DFT results

crystal; theory; remark; ρ [g/cm3]; elastic modulus (E) [GPa]; average cation coordination number; bond length averaged over all bonds [angstrom]; E_form [eV per atom]
amorphous In0.85Hf0.15Ox; r²SCAN+rVV10; a learned potential made the glass; 7.333; 116; 5.76; 2.152; -2.11
amorphous Hf0.44Al0.28Ti0.28O1.86; r²SCAN+rVV10; a learned potential made the glass; 6.558; 144; 5.78; 1.999; -3.48
amorphous silicon aluminum yttrium oxynitride (Si0.75Al0.19Y0.06O0.495N0.92); r²SCAN+rVV10; a learned potential made the glass; 3.105; 192; 4.18; 1.799; -1.78
amorphous B0.64Si0.31Y0.05O1.66; r²SCAN+rVV10; a learned potential made the glass; 2.159; 34.4; 3.46; 1.538; -2.73